DFT results

formula; space group; case; theory; remark; result
ordered YFe2Si1.5Ge0.5; Amm2; -1.2% equibiaxial strain in (001); PET-OMat-S (machine-learned potential); without LO-TO splitting; highest optical phonon frequency at Γ 418 1/cm
La2GaSi; Pmc2_1; -; HSEsol+SOC; -; theoretical band gap 0.00 eV
Ta5Rh; P4/mmm; -; GGA-PBEsol; -; E_f -0.19 eV per atom
Sc2RuPd; P4/mmm; -; AM05; -; volume 16.6 A^3/atom
RbAlGeBr6; P312; -; GGA-PBEsol; -; theoretical Eg^dir 3.307 eV
FrCs5H2F4; C2/m; -; HSE; doubtful: it includes the strain energy of another functional's geometry; energy of mixing ΔE_mix (reference states: Fr3HF2 and Cs3HF2, both in space group P-3m1) 1.510 meV/atom
SnBrI3; P2_1; at a pressure of 3 GPa; HSE06+D3(BJ); doubtful; theoretical Eg^dir 2.229 eV
Sc4Cu3; R-3m; -; DFT-LDA; -; density of states within about 0.2 eV of the Fermi energy 1.100 states/eV per atom